compound & system & method & remark & isotropic ⁶⁹Ga hyperfine coupling a [MHz] & axial ⁶⁹Ga hyperfine coupling b (A∥ = a + 2b) [MHz] \\
\hline
hexagonal GaN & defect pair of a Be dopant on a Ga site and a Zn dopant on a Ga site, charge -1, spin 1/2, about C1 symmetry, nucleus: Ga with 4 N at 1.93 to 1.96 Å, 1.96 Å from the atom with the most spin & DD-PBE0 on HSE06 geometries & the isotropic part lacks core polarization & -90.6 & 2.57 \\